DFT results

When a surface Hf atom (bonded to 6 O, and to S of the adsorbate; 1.1 Å below the adsorbate-free surface's top heavy atom) beside intact adsorbed H2S on bare monoclinic-phase HfO₂ (-111) substrate (coverage = 0.76/nm2) is calculated with PBEsol ΔSCF on r²SCAN+rVV10 geometries (remark: its lab check passed, but had no case like this; at best metastable, as a reacted form is lower; less sure for a transition metal in a compound), the core-level Hf 4f7/2 binding-energy shift (relative to the substrate's own line) is 0.21 eV.
When B replacing In at the coherent twin interface with (111) twin plane in cubic InAs (F-43m, #216) (ortho-twin, in the 0 charge state) is calculated with r2SCAN, the Bader charge of B (on the site nearest the fault plane) is 0.24 e, the distance from B to its nearest atom (on the site nearest the fault plane) is 2.188 Å, the Bader charge of B (far from the fault) is 0.24 e, the distance from B to its nearest atom (far from the fault) is 2.184 Å and the relaxation volume (far from the fault) is -38.2 Å³.
We ran transition-state theory on ωB97M-V//r²SCAN+rVV10 on pentakis(dimethylamido)tantalum adsorbed on a full inhibitor layer of (dimethylamino)trimethylsilane (bound by SiMe3(NMe2) + H* → SiC3H9* + C2H7N; 0.7 per nm²) on methylated amorphous SiO₂ as a model for SiOCH, with 2.8 Si–CH₃ nm⁻² and 1.4 OH nm⁻² (1.45 nm² surface unit cell, gas-phase pressure of 10 Pa) (remark: not checked against measurements; one patch of a glass that a learned potential made; the slab may have a lower form; with estimated vibrations) and found that its log10 of the equilibrium fractional coverage by the intact molecule, ignoring reactions (250 °C) is -7.7.
We ran r²SCAN+rVV10 on Er-substituted m-phase HfO₂ (P21/c) with an Er cation fraction of 12.5% and a compensating O-vacancy fraction of 3.12% (0 GPa, Hf₂₈Er₄O₆₂ quasirandom supercell, single configuration) (remark: not checked against measurements) and found that its mean optical permittivity is 4.46.
When a shorted capacitor of wurtzite Al0.67Sc0.33N (0001) between Pt(111) electrodes (16 cation planes thick, ordered alloy with zigzag chains of the rarer cation, fcc Pt strained to fit the film, abrupt single-domain model, at the interface that the polarization points away from) is calculated with r²SCAN+rVV10 (remark: not checked against measurements), the areal density of contacts from the film's N to the electrode's Pt is 10.9 per nm², the shortest length of contacts from the film's N to the electrode's Pt is 2.09 Å, the mean length of contacts from the film's N to the electrode's Pt is 2.12 Å, the areal density of contacts from the film's Sc to the electrode's Pt is 14.5 per nm², the shortest length of contacts from the film's Sc to the electrode's Pt is 2.66 Å and the mean length of contacts from the film's Sc to the electrode's Pt is 3.32 Å.
We ran RPBE on rescaled r²SCAN geometries on cubic Al₃Sc (Pm-3m, #221) (remark: not checked against measurements) and found that its bulk ballistic conductance per area at 300 K (along [111]) is 0.535 ×10¹⁵ S/m².
We ran r²SCAN+rVV10 on polar orthorhombic (Pca21) ZrO2 with Y on 12.5% of the cation sites and Nb on 12.5% of the cation sites (stress-free, one quasi-random Zr24Y4Nb4O64 cell) and found that its mean static permittivity (at fixed strain) is 27.5, its static permittivity along the long axis a (at fixed strain) is 22.8, its static permittivity along b (at fixed strain) is 29.5 and its static permittivity along the polar axis c (at fixed strain) is 30.4.
We ran r2SCAN on the S_F defect in sellaite (MgF₂) and found that its distance from the S atom to its nearest neighbour, Mg (charge -1) is 2.25 Å and its displacement of the S atom from the lattice site (charge -1) is 0.62 Å.
When the CH₃Cl(a) → CH₃(a) + Cl(a) step on the C49-TiSi₂(021) slab terminated by Si (bulk cell with a < c < b) is calculated with harmonic transition-state theory on rev-vdW-DF2 (remark: this method missed its lab check on barriers), the log10 of the forward rate constant in s⁻¹ (200 °C) is 8.3, the log10 of the forward rate constant in s⁻¹ (300 °C) is 9.0, the log10 of the forward rate constant in s⁻¹ (400 °C) is 9.6, the log10 of the backward rate constant in s⁻¹ (300 °C, per site at unit coverages) is -9.3 and the log10 of the reaction probability per collision from the gas (300 °C) is -3.0.
We ran LDA on r²SCAN+rVV10 geometries on a free-standing rutile (P42/mnm) TiO₂(100) slab with 6 cation layers ((2×2) cell, 1 H₂O(ads)/54 Å² on each side) (remark: not checked against measurements; sensitive to the arrangement of H) and found that its magnitude of the difference between its faces' vacuum levels is 0.01 eV.
We ran ωB97M-V/C-PCM//B3LYP-D4 with no outer waters and a literature proton hydration energy on the aqueous-phase deprotonation reaction [Pb(NH₂OH)(H₂O)₅]²⁺ → [Pb(NH₂OH)(OH)(H₂O)₄]⁺ + H⁺ (ligand, in any protonation state: hydroxylamine) (remark: the same calculation in ωB97M-V/SMD missed its lab check) and found that its pKa at 25 °C is 2.4.
When the gas-phase ion-pair formation e⁻ + MgF(NH2) → MgF⁺ + NH2⁻ + e⁻ is calculated with PBE0-D3(BJ)//ωB97X-D3(BJ) (remark: not checked against measurements), the thermochemical threshold energy at 0 K is 10.76 eV.